Q: What does HSE06 on r2SCAN geometries give for the metal atom (of those within 4 Å) whose 1s level changes most at interstitial H (charge +1) in amorphous In-Ga-Zn oxide (In:Ga:Zn = 2:1:1) (remark: such values missed their lab check, which had only other elements; a learned potential made the glass; some sites include a lasting rearrangement of the glass)?
A: The ¹¹⁵In NMR quadrupolar coupling magnitude abs(C_Q), averaged over 17 In sites is 268 MHz, the lowest absolute value of C_Q(¹¹⁵In) across 17 sites occupied by indium is 122 MHz, the largest absolute ¹¹⁵In quadrupole coupling constant C_Q among 17 sites where the atom is In is 385 MHz, the ¹¹⁵In C_Q magnitude std. dev. (1σ, 17 In sites) is 80 MHz, the ¹¹⁵In NMR quadrupolar coupling magnitude abs(C_Q), averaged over the 9 sites with 5 In–O bonds each is 279 MHz and the ¹¹⁵In NMR quadrupolar coupling magnitude abs(C_Q), averaged over the 8 sites with 6 In–O bonds each is 255 MHz.

Q: What does r2SCAN meta-GGA give for the nearest metal to an H on metal at interstitial H (charge -1) in amorphous InGaZnO_x (In/Ga/Zn molar ratio 3/1/1) (remark: such values missed their lab check, which had only other elements; a learned potential made the glass; most sites include a lasting rearrangement of the glass; most sites probably have a lower form)?
A: The ¹¹⁵In NMR quadrupolar coupling magnitude abs(C_Q), averaged over 10 In sites is 286 MHz, the lowest absolute value of C_Q(¹¹⁵In) across 10 sites occupied by indium is 166 MHz, the largest absolute ¹¹⁵In quadrupole coupling constant C_Q among 10 sites where the atom is In is 434 MHz, the ¹¹⁵In C_Q magnitude std. dev. (1σ, 10 In sites) is 81 MHz, the size of the quadrupole coupling C_Q of ¹¹⁵In (mean over the 3 sites where it's bonded to 4 O and 1 H) is 303 MHz and the size of the quadrupole coupling C_Q of ¹¹⁵In (mean over the 7 sites where it's bonded to 5 O and 1 H) is 279 MHz.

Q: What does r2SCAN meta-GGA give for a metal with a share of the trapped electrons at an O vacancy holding one H (charge -1; with two electrons trapped on metals) in amorphous InGaZnO_x (In/Ga/Zn molar ratio 2/1/2) (remark: such values missed their lab check, which had only other elements; a learned potential made the glass; some sites may ionize in a larger cell; some sites aren't minima in HSE06; some sites include a lasting rearrangement of the glass; most sites are probably less stable than at charge +1)?
A: The ¹¹⁵In NMR quadrupolar coupling magnitude abs(C_Q), averaged over 10 In sites is 250 MHz, the lowest absolute value of C_Q(¹¹⁵In) across 10 sites occupied by indium is 161 MHz, the largest absolute ¹¹⁵In quadrupole coupling constant C_Q among 10 sites where the atom is In is 395 MHz and the ¹¹⁵In C_Q magnitude std. dev. (1σ, 10 In sites) is 75 MHz.

Task: estimate the LAK on r2SCAN geometries result for the metal atom (of those within 4 Å) whose 1s level changes most at an O vacancy (charge +2) in amorphous InGaZnO_x (In/Ga/Zn molar ratio 5/1/3) (remark: such values missed their lab check, which had only other elements; a learned potential made the glass; some sites aren't minima in HSE06; some sites include a lasting rearrangement of the glass).
Answer: ¹¹⁵In NMR quadrupolar coupling magnitude abs(C_Q), averaged over 10 In sites 275 MHz, lowest absolute value of C_Q(¹¹⁵In) across 10 sites occupied by indium 123 MHz, largest absolute ¹¹⁵In quadrupole coupling constant C_Q among 10 sites where the atom is In 367 MHz and ¹¹⁵In C_Q magnitude std. dev. (1σ, 10 In sites) 73 MHz

Task: estimate the r2SCAN meta-GGA result for a metal with a share of the trapped electrons at an O vacancy (charge 0) in amorphous InGaZnO4 of low density (5.53 g/cm³) (remark: such values missed their lab check, which had only other elements; a learned potential made the glass; some sites may ionize in a larger cell; some sites include a lasting rearrangement of the glass).
Answer: ¹¹⁵In NMR quadrupolar coupling magnitude abs(C_Q), averaged over 25 In sites 270 MHz, lowest absolute value of C_Q(¹¹⁵In) across 25 sites occupied by indium 91 MHz, largest absolute ¹¹⁵In quadrupole coupling constant C_Q among 25 sites where the atom is In 432 MHz, ¹¹⁵In C_Q magnitude std. dev. (1σ, 25 In sites) 84 MHz, ¹¹⁵In NMR quadrupolar coupling magnitude abs(C_Q), averaged over the 3 sites with 3 In–O bonds each 294 MHz and ¹¹⁵In NMR quadrupolar coupling magnitude abs(C_Q), averaged over the 20 sites with 4 In–O bonds each 268 MHz

Task: estimate the r2SCAN meta-GGA result for the nearest metal to an H on metal at interstitial H (charge -1) in a-InZnO (In:Zn = 1:1) (remark: such values missed their lab check, which had only other elements; a learned potential made the glass; some sites include a lasting rearrangement of the glass; most sites probably have a lower form).
Answer: ¹¹⁵In NMR quadrupolar coupling magnitude abs(C_Q), averaged over 6 In sites 266 MHz, lowest absolute value of C_Q(¹¹⁵In) across 6 sites occupied by indium 147 MHz, largest absolute ¹¹⁵In quadrupole coupling constant C_Q among 6 sites where the atom is In 416 MHz and ¹¹⁵In C_Q magnitude std. dev. (1σ, 6 In sites) 108 MHz

Q: What does r2SCAN meta-GGA give for a metal with a share of the trapped electrons at an O vacancy holding one H (charge -1; with two electrons trapped on metals) in amorphous InGaZnO_x (In/Ga/Zn molar ratio 1/1/4) (remark: such values missed their lab check, which had only other elements; a learned potential made the glass; most sites may ionize in a larger cell; some sites include a lasting rearrangement of the glass; most sites are probably less stable than at charge +1)?
A: The ¹¹⁵In NMR quadrupolar coupling magnitude abs(C_Q), averaged over 8 In sites is 270 MHz, the lowest absolute value of C_Q(¹¹⁵In) across 8 sites occupied by indium is 123 MHz, the largest absolute ¹¹⁵In quadrupole coupling constant C_Q among 8 sites where the atom is In is 470 MHz and the ¹¹⁵In C_Q magnitude std. dev. (1σ, 8 In sites) is 115 MHz.

Task: estimate the r2SCAN meta-GGA result for a metal with a share of the trapped electrons at an O vacancy holding one H (charge -1; with two electrons trapped on metals) in amorphous InGaZnO_x (In/Ga/Zn molar ratio 4/1/1) (remark: such values missed their lab check, which had only other elements; a learned potential made the glass; most sites may ionize in a larger cell; some sites aren't minima in HSE06; some sites include a lasting rearrangement of the glass; most sites are probably less stable than at charge +1).
Answer: ¹¹⁵In NMR quadrupolar coupling magnitude abs(C_Q), averaged over 13 In sites 214 MHz, lowest absolute value of C_Q(¹¹⁵In) across 13 sites occupied by indium 109 MHz, largest absolute ¹¹⁵In quadrupole coupling constant C_Q among 13 sites where the atom is In 338 MHz, ¹¹⁵In C_Q magnitude std. dev. (1σ, 13 In sites) 73 MHz, ¹¹⁵In NMR quadrupolar coupling magnitude abs(C_Q), averaged over the 3 sites with 3 In–O bonds each 194 MHz and ¹¹⁵In NMR quadrupolar coupling magnitude abs(C_Q), averaged over the 6 sites with 4 In–O bonds each 254 MHz

Task: estimate the LAK on r2SCAN geometries result for the nearest metal to an H on metal at interstitial H (charge -1) in amorphous InGaZnO_x (In/Ga/Zn molar ratio 10/1/1) (remark: such values missed their lab check, which had only other elements; a learned potential made the glass; some sites include a lasting rearrangement of the glass; most sites probably have a lower form).
Answer: ¹¹⁵In NMR quadrupolar coupling magnitude abs(C_Q), averaged over 14 In sites 253 MHz, lowest absolute value of C_Q(¹¹⁵In) across 14 sites occupied by indium 178 MHz, largest absolute ¹¹⁵In quadrupole coupling constant C_Q among 14 sites where the atom is In 379 MHz, ¹¹⁵In C_Q magnitude std. dev. (1σ, 14 In sites) 60 MHz, size of the quadrupole coupling C_Q of ¹¹⁵In (mean over the 4 sites where it's bonded to 4 O and 1 H) 287 MHz and size of the quadrupole coupling C_Q of ¹¹⁵In (mean over the 10 sites where it's bonded to 5 O and 1 H) 240 MHz

Task: estimate the LAK on r2SCAN geometries result for a metal with a share of the trapped electrons at interstitial H (charge -1; with two electrons trapped on metals) in a-InGaO (In:Ga = 3:1) (remark: such values missed their lab check, which had only other elements; a learned potential made the glass; most sites may ionize in a larger cell; some sites aren't minima in HSE06; some sites include a lasting rearrangement of the glass; most sites are probably less stable than at charge +1).
Answer: ¹¹⁵In NMR quadrupolar coupling magnitude abs(C_Q), averaged over the 7 sites with 5 In–O bonds each 198 MHz

Task: estimate the r2SCAN meta-GGA result for the nearest metal to an H on metal at interstitial H (charge -1) in a-InGaO (In:Ga = 1:2) (remark: such values missed their lab check, which had only other elements; a learned potential made the glass; some sites include a lasting rearrangement of the glass; most sites probably have a lower form).
Answer: ¹¹⁵In NMR quadrupolar coupling magnitude abs(C_Q), averaged over 4 In sites 260 MHz, lowest absolute value of C_Q(¹¹⁵In) across 4 sites occupied by indium 205 MHz, largest absolute ¹¹⁵In quadrupole coupling constant C_Q among 4 sites where the atom is In 368 MHz and ¹¹⁵In C_Q magnitude std. dev. (1σ, 4 In sites) 75 MHz

Task: estimate the LAK on r2SCAN geometries result for a metal with a share of the trapped electrons at interstitial H (charge -1; with two electrons trapped on metals) in amorphous In-Ga-Zn oxide (In:Ga:Zn = 4:2:3) (remark: such values missed their lab check, which had only other elements; a learned potential made the glass; most sites may ionize in a larger cell; some sites include a lasting rearrangement of the glass; most sites are probably less stable than at charge +1).
Answer: ¹¹⁵In NMR quadrupolar coupling magnitude abs(C_Q), averaged over 28 In sites 267 MHz, lowest absolute value of C_Q(¹¹⁵In) across 28 sites occupied by indium 83 MHz, largest absolute ¹¹⁵In quadrupole coupling constant C_Q among 28 sites where the atom is In 429 MHz, ¹¹⁵In C_Q magnitude std. dev. (1σ, 28 In sites) 95 MHz, ¹¹⁵In NMR quadrupolar coupling magnitude abs(C_Q), averaged over the 8 sites with 3 In–O bonds each 338 MHz and ¹¹⁵In NMR quadrupolar coupling magnitude abs(C_Q), averaged over the 15 sites with 4 In–O bonds each 269 MHz